First-principles data

Ca-doped layered hexagonal ZnO (16.7% of cation sites, layers held flat), fully relaxed Zn40Ca8O48 supercell, one special quasi-random structure by HSE06 on r²SCAN+rVV10 geometries (remark: this method missed its lab check) -> calculated energy band gap (counting any defect levels) 2.96 eV
added boron atom in amorphous Ti35Si22N43, not ZPE-corrected, mean across cells by RPBE on rescaled r²SCAN geometries (remark: not checked against measurements; an unconverged hop may be higher; for H in metallic glasses such barriers are mostly above the measured ones; a learned potential made the glass) -> activation energy for B permeation per atom, with respect to α-rhombohedral B 1.93 eV
Ru(0001), with a quarter layer of O in hcp hollows (2×2), C atom (bonded to 2 H, N and C; C-N 1.46 Å, C-C 1.53 Å; one of 3 alike) of intact adsorbed Hf(NEtMe)4, coverage 0.57 per nm² by r²SCAN on r²SCAN+rVV10 geometries (remark: the hole is probably overscreened in this small cell; a charge-transfer final state, so the main line may lie higher) -> Bader charge of C with the core hole (hole charge included) -0.72 e, screening electrons gained by the adsorbate with the core hole (Bader count, which overstates charge transfer) 0.46
ZrO2 (Pca2₁), (011) film, +3% biaxial strain, lowest-barrier unconstrained switching path found, 32 f.u. by HSE06 on r²SCAN+rVV10 geometries -> calculated energy band gap (at the transition state) 5.38 eV
isolated Pd adatom at the A-type step (square microfacet) of Cu(111) by transition-state theory on r²SCAN+rVV10 (remark: this method missed its lab check on barriers; only a scale, as the barrier is under 3 kT) -> hop frequency per pathway on the terrace at 25 °C 1.4e+11 s⁻¹, hop frequency per pathway on the terrace at 100 °C 2.4e+11 s⁻¹, hop frequency per pathway on the terrace at 250 °C 4.2e+11 s⁻¹, hop frequency per pathway on the terrace at 400 °C 5.9e+11 s⁻¹
loss of one O atom from adsorbed HCOOH to the Mo(110) surface, leaving CHOH* and O*, at a (CH3)3CN precoverage of 2.9 per nm², supercell area of 1.75 nm² by rev-vdW-DF2 (remark: this method missed its lab check on clean surfaces' barriers) -> activation barrier relative to the adsorbed reactant 0.38 eV, reverse Ea relative to isolated adsorbed products 1.80 eV
amorphous In-Ga mixed oxide with a molar In-to-Ga ratio of 1:5, O atom (bonded to 3 Ga; 2.87 Å from the defect) at interstitial H (charge -1; as H on metal; nearest metals Ga at 1.6 Å, In at 2.3 Å, Ga at 3.0 Å, In at 3.1 Å and Ga at 3.2 Å) by LAK on r²SCAN geometries (remark: such values missed their lab check; a learned potential made the glass; usually not the lowest form at this charge) -> C_Q (e²qQ/h) of ¹⁷O 4.71 MHz
zinc-blende GaP in F-43m, Si on Ga's site next to interstitial H, charge +1, spin 1/2, about C3v symmetry, nucleus: Ga with 4 P at 2.34 to 2.37 Å, 6.49 Å from the atom with the most spin, mean of 3 alike by DD-PBE0 on HSE06 geometries (remark: this charge is never the stable one; the isotropic part lacks core polarization) -> isotropic hyperfine parameter a(⁶⁹Ga) 50.2 MHz, Ga-69 dipolar hyperfine constant A_dip (A∥ = A_iso + 2A_dip) 3.07 MHz
CoSi in P2_13, P on Si's site near Si on Co's site by DFT-PBEsol (remark: not checked against measurements; may not be converged with the cell's size) -> formation energy referenced to P substituting for Co -0.72 eV
carbon substituting for oxygen together with added hydrogen near the amorphous HfO2/amorphous InGa3Zn2O8 interface, 1.9 Å into the a-InGa3Zn2O8 from interface 1 by HISS (remark: one site in one model; a metastable level in HSE06; the passivant doesn't stay bonded at the defect; includes a wider rearrangement of the stack; the same calculation in HSE06 missed its lab check) -> Et − Ev (+2/+1), a-InGa3Zn2O8 2.37 eV
amorphous In-Zn mixed oxide with a molar In-to-Zn ratio of 2:1, O atom (bonded to 4 In; 3.09 Å from the defect) at an O vacancy holding two H (charge +2; as one H on metal and a hydroxyl; the missing O was bonded to 4 In; nearest metals In at 2.1 Å, In at 2.3 Å, In at 2.3 Å, In at 2.7 Å and Zn at 3.7 Å) by LAK on r²SCAN geometries (remark: such values missed their lab check; a learned potential made the glass) -> C_Q (e²qQ/h) of ¹⁷O 2.12 MHz
amorphous In-Ga-Zn oxide (In:Ga:Zn = 1:4:1), mean spectrum of 8 random O atoms, defect-free, quenched sample 8, 1 eV broadening, energy scale calibrated to ZnO's measured peak by r²SCAN with half a core hole (remark: not checked against measurements; a learned potential made the glass) -> maximum cross-section σ_max of the 1st of 2 O K-edge absorption peaks 1.01 Mb, oxygen K-edge photoabsorption cross section at peak 2 of 2 1.11 Mb